{"compound": "YCdAsO", "space_group": "P4/nmm", "method": "LDA+SOC", "reciprocal of the direction-averaged inverse hole effective mass [m_e]": 0.234}
{"compound": "Rb₂SnBr₂I₂", "space_group": "I4/mmm", "method": "LAK", "average volume per atom [Å^3/atom]": 45}
{"compound": "AlB2-type YSi₂", "system": "+1.12% shear deformation between [11̄00] and [112̄0]", "method": "SOGGA", "remark": "doubtful: the k-mesh, or the interpolation on it, may be too coarse", "strain energy E_s [meV atom⁻¹]": -0.251, "shear stress τ [GPa]": -0.273}
{"compound": "In₂Al₄P₅Sb", "space_group": "P3m1", "method": "SCAN", "remark": "doubtful: it includes the strain energy of another functional's geometry", "ΔH_f [eV per atom]": -0.5}